DFT results

Formula, Space group, System, Method, Remark, Result
ordered Ta0.25Nb0.75N, "Pmm2, orthorhombic", -, MACE-MPA-0+D3(BJ) (machine-learned potential), -, cell volume per atom 11 Å3/atom
TaMo, "Pm-3m, cubic", on the lattice of WMo, PET-MAD-S 1.6 (machine-learned potential), -, G_VRH 83.43 GPa; Hill-averaged Young's modulus 221.4 GPa; C11 356.8 GPa; C12 141.9 GPa; C44 70.40 GPa; VRH Poisson's ratio 0.327
SrSc2SnO6, "R32, rhombohedral", -, HSE06, -, theoretical smallest valence-to-conduction band gap at the same k-point 2.784 eV
CuInGaO4, "R3m, rhombohedral", -, SevenNet-l3i5 (machine-learned potential), -, cell volume per atom 12 Å3/atom
TaTiGe2Si2, "F222, orthorhombic", -, PBE, without LO-TO splitting, highest phonon wavenumber at q = 0 (without LO–TO splitting) 357 1/cm
TiSnS4, -, "ultrathin sheet, +1% biaxial strain in its plane", PBE, -, average nearest-neighbor distance 2.492 Å; thickness t measured between outermost atomic centres 2.874 Å; shortest Sn–X distance (X in the first shell) 2.558 Å; maximum distance from Sn to its first-shell neighbors 2.637 Å
CoZnAsBr, "R3m, rhombohedral", "+2.4% biaxial strain in the (0001) plane, other dimensions held", PBEsol, -, DOS within ~0.2 eV of EF 0.419 states/eV per atom; mean Fermi speed 3.688 10⁵ m/s; strain energy 7.222 meV atom⁻¹; mean in-plane normal stress in the tension-positive convention 2.493 GPa
Hf3CN2, C2/m, C2/m order with 44% unlike pairs, SevenNet-0 (machine-learned potential), -, enthalpy of formation -1.6 eV per atom